PtNiMo2 (space group Pmm2) (at 2 GPa) was studied in HSE03+SOC, where its electronic DOS in a window of about ±0.2 eV centered on the Fermi energy equals 0.571 states/eV per atom and its average Fermi velocity equals 4.450 10⁵ m/s.
Within HSE06, SnCsSbBr6 (space group P312) is found to have a V/N of 44.3 Å^3/atom.
As measured, unstrained RhTi (phase not stated) has a band gap of 0 eV (a metal, no gap). RhTi (space group P4/mmm) (+1.5% uniaxial strain along [001]) was studied in HSE06, where its computed VBM–CBM gap equals 0.00 eV.
TaNaF6 (space group P42/mcm) was studied in PBEsol (remark: doubtful), where its average distance from the Na site to its 4 nearest neighbors equals 2.340 Å.
Within SevenNet-l3i5 (machine-learned potential), Ni2Cu5Co (space group I4/mmm) is found to have a bulk elastic modulus of 162 GPa.
As measured, Cu3AsS4 (phase not stated) has a band gap of 1.24 eV (298 K). Cu3AsS4 (space group Pm) was studied in HSE06, where its computed VBM–CBM gap equals 0.00 eV.
Within vdW-DF, LuGaH4F2 (space group I4/mmm) is found to have a V/N of 15.3 Å^3/atom.
ordered MnP0.25As0.75 (space group Pm) (+3.6% uniaxial strain along [001], other dimensions held) was studied in PBEsol, where its electronic DOS in a window of about ±0.2 eV centered on the Fermi energy equals 0.567 states/eV per atom, its spin polarisation near the Fermi level equals -49.16 %, its largest single-site spin moment (m_max) equals 1.682 μ_B, its elastic strain energy equals 14.35 meV/atom and its longitudinal stress in uniaxial tension (+) or compression (−) equals 9.427 GPa.
When unstrained TiGe2 (Fddd) is measured, the band gap is 0 eV (metallic, no gap). C54 TiGe2 (space group Fddd) (+2% uniaxial strain along [100]) was studied in HSE06, where its computed VBM–CBM gap equals 0.00 eV.
Cs3NiO2 (space group P42/mnm) was studied in r2SCAN, where its net magnetization equals 0.17 μB/atom.
Within r2SCAN, In2MgSe2Te2 (space group C2) (-2.4% biaxial strain in the (001) plane) is found to have a V/N of 31.6 Å^3/atom.
Within PET-OMat-S (machine-learned potential), AgAl5SeS7 (space group R3m) is found to have a V/N of 19.3 Å^3/atom.